Computed values

## (100)-oriented silicon with 13.5 × 10¹⁴ fluorine atoms/cm² added to its bare p(2×2) asymmetric-dimer surface, one impact of a neutral 25 eV Xe atom, incident normal to the surface, aimed at a point 0.1 Å from the highest Si atom, on a line 1.30 Å from F 0.8 Å above the top and 1.50 Å from F 0.6 Å above the top, slab at 0 K, depths below the host's highest atom, with negative values above it
r2SCAN molecular dynamics results
remark: one trajectory, not a mean
potential energy gain after 1.3 fs: -0.03 eV
potential energy gain after 11.6 fs: 0.10 eV
potential energy gain after 22.4 fs: 1.19 eV
potential energy gain after 33.8 fs: 4.85 eV
potential energy gain after 44.3 fs: 8.97 eV
potential energy gain after 49.6 fs: 9.90 eV

## hydroxylated monoclinic HfO2(-111) (2.3 terminal and 2.3 bridging OH per nm²) with OH replaced by Cl at 3.1 per nm², recoil ejection of HfCl2 from the surface, Hf at z_top − 1.83 Å (z_top = highest atom), HfCl2 kicked as one unit along the outward normal with its shared ligands, bonded to the surface via 5 Hf-O and 3 Cl-Hf, A = 1.31 nm², T = 0 K, 18.42 eV recoil, single trajectory
r2SCAN molecular dynamics results
potential energy gain after 152.8 fs: 12.25 eV
potential energy gain after 203.8 fs: 13.02 eV
potential energy gain after 268.3 fs: 12.87 eV

## rearranged form of amorphous Al2O3 with OH, then modified (added HF: 3.6 per nm²), recoil ejection of AlF from the surface, kick along the outward normal to the group AlF as a whole with ligands that it shared with its neighbours, which has 5 Al-O and 1 F-Al bonds to the surface and whose Al lies 3.63 Å below the highest atom, 1.11 nm² cell at 0 K, one trajectory after a recoil of 24.94 eV
r2SCAN molecular dynamics results
remark: a learned potential made the glass
potential energy gain after 5.34 fs: 2.50 eV
potential energy gain after 11.06 fs: 5.91 eV
potential energy gain after 17.29 fs: 7.83 eV
potential energy gain after 24.1 fs: 9.51 eV
potential energy gain after 31.44 fs: 11.56 eV
potential energy gain after 40.92 fs: 13.13 eV

## pristine Pt(111), one impact of a neutral 4 eV Xe atom, angle to normal: 45°, impact parameters: 1.61 Å and 0.84 Å (two top-layer Pt atoms), slab temperature: 0 K, depth origin: topmost host atom, positive downward
r2SCAN molecular dynamics results
remark: one trajectory, not a mean
potential energy gain after 1.3 fs: -0.06 eV
potential energy gain after 27.2 fs: -0.09 eV
potential energy gain after 53.7 fs: -0.11 eV
potential energy gain after 80.1 fs: -0.06 eV
potential energy gain after 107.1 fs: 0.31 eV
potential energy gain after 130.4 fs: 1.36 eV

## initially bare TiN(100), after adding 8.4 O per nm², one impact of a neutral 25 eV Ar atom, incident along the normal, aimed at a point 0.1 Å from the highest Ti atom, on a line that passes 0.10 Å from Ti at the top and 1.90 Å from O 0.2 Å above the top, slab at 0 K, depths below the host's highest atom, negative above it
r2SCAN molecular dynamics results
remark: one trajectory, not a mean
potential energy gain after 1.2 fs: -0.02 eV
potential energy gain after 7.1 fs: -0.04 eV
potential energy gain after 13 fs: -0.06 eV
potential energy gain after 18.9 fs: 0.55 eV
potential energy gain after 24.9 fs: 7.34 eV
potential energy gain after 28.7 fs: 15.39 eV

## AlN(10-10) with every top-layer Al capped by one OH group and every top-layer N capped by one H, recoil ejection of Al from the surface, single trajectory, Al bonded to 4 N atoms of the slab and 3.09 Å lower than the highest atom, given 24.74 eV of kinetic energy along the outward normal, 0.93 nm² supercell, T = 0 K
r2SCAN molecular dynamics results
potential energy gain after 33.95 fs: 12.49 eV
potential energy gain after 40.93 fs: 13.33 eV
potential energy gain after 48.95 fs: 14.32 eV
potential energy gain after 57.21 fs: 15.20 eV
potential energy gain after 68.11 fs: 15.80 eV
potential energy gain after 81.44 fs: 16.42 eV

## rearranged form of bare β-Si3N4(0001), one impact of a neutral 25 eV O atom, incident along the normal, aimed at a point 0.1 Å from the highest Si atom, on a line that passes 0.10 Å from Si 0.6 Å below the top and 1.66 Å from N at the top, slab at 0 K, depths below the host's highest atom, negative above it
r2SCAN molecular dynamics results
remark: one trajectory, not a mean
potential energy gain after 28.7 fs: 10.68 eV
potential energy gain after 39.3 fs: 15.86 eV
potential energy gain after 49.4 fs: 16.17 eV
potential energy gain after 90 fs: 14.89 eV
potential energy gain after 214.1 fs: 9.26 eV

## HF-modified a-InGaZnO4 (3.4 HF per nm² added to the bare surface), recoil ejection of InF from the surface, 13.99 eV of recoil energy imparted along the outward normal to the entire InF moiety, attached via 4 In–O bonds with its In lying 1.92 Å beneath the topmost atom, 1.16 nm² simulation cell, 0 K, single run
r2SCAN molecular dynamics results
remark: a learned potential made the glass
potential energy gain after 119.8 fs: 9.53 eV
potential energy gain after 157.3 fs: 10.38 eV
potential energy gain after 196.3 fs: 10.67 eV

## initially clean Al(100) with 0.8 F atoms added per nm², recoil ejection of Al from the surface, Al given 4.996 eV along the outward surface normal, 8 Al-Al and 1 Al-F bonds to the rest of the surface, Δz = 1.16 Å below the highest atom, 1.27 nm² cell, 0 K, single run
r2SCAN molecular dynamics results
potential energy gain after 81.45 fs: 3.31 eV
potential energy gain after 102.83 fs: 3.76 eV
potential energy gain after 125.72 fs: 4.01 eV

## initially clean Cu(110) with 8.4 Br atoms added per nm², recoil ejection of Br from the surface, single trajectory, Br bonded to 5 Cu atoms of the slab and 0.16 Å lower than the highest atom, given 3.157 eV of kinetic energy along the outward normal, 0.72 nm² supercell, T = 0 K
r2SCAN molecular dynamics results
remark: may be off, as the trajectory didn't conserve energy well
potential energy gain after 21.55 fs: 0.43 eV
potential energy gain after 39.99 fs: 0.92 eV
potential energy gain after 65.42 fs: 1.43 eV
potential energy gain after 95.85 fs: 1.89 eV
potential energy gain after 125.35 fs: 2.19 eV
potential energy gain after 167.2 fs: 2.44 eV

## pristine W(110), one impact of a neutral 25 eV Ne atom, normally incident, aimed 0.87 Å from a top-layer W atom and 0.84 Å from one 2.1 Å deep, substrate temperature 0 K, depths relative to the highest substrate atom, negative above it
r2SCAN molecular dynamics results
remark: one trajectory, not a mean
potential energy gain after 107.9 fs: 4.30 eV
potential energy gain after 233.9 fs: 3.01 eV

## bare bixbyite In2O3(111), recoil ejection of In from the surface, In held by 5 In-O bonds to the surface, 0.87 Å below the outermost atom, knocked at 25° to the outward normal with a random open azimuth, 17.47 eV recoil, single trajectory, 1.78 nm² slab cell, 0 K
r2SCAN molecular dynamics results
potential energy gain after 88.96 fs: 9.39 eV
potential energy gain after 108.15 fs: 10.45 eV
potential energy gain after 125.82 fs: 11.12 eV
potential energy gain after 146.82 fs: 11.73 eV
potential energy gain after 170.82 fs: 12.16 eV

## self-supported h-BN sheet one atomic layer thick, one impact of a neutral 25 eV Ar atom, 0° (normal) incidence, 0.71 Å from B and 0.73 Å from N, both at zero depth, 0 K, depth below the topmost host atom, negative for positions above it
r2SCAN molecular dynamics results
remark: one trajectory, not a mean
potential energy gain after 1.2 fs: -0.03 eV
potential energy gain after 7.1 fs: 0.16 eV
potential energy gain after 13 fs: 1.87 eV
potential energy gain after 20.4 fs: 9.29 eV
potential energy gain after 24.6 fs: 11.91 eV
potential energy gain after 42.6 fs: 14.44 eV

## rearranged form of fluorinated wurtzite ZnO(10-10), with F, recoil ejection of O from the surface, single trajectory, O bonded to 4 Zn atoms of the slab and 1.75 Å lower than the highest atom, given 7.915 eV of kinetic energy along the outward normal, 1.34 nm² supercell, T = 0 K
r2SCAN molecular dynamics results
potential energy gain after 5.63 fs: 1.05 eV
potential energy gain after 11.93 fs: 2.97 eV
potential energy gain after 18.26 fs: 4.69 eV
potential energy gain after 27.92 fs: 5.71 eV
potential energy gain after 40.06 fs: 6.44 eV
potential energy gain after 55.95 fs: 6.78 eV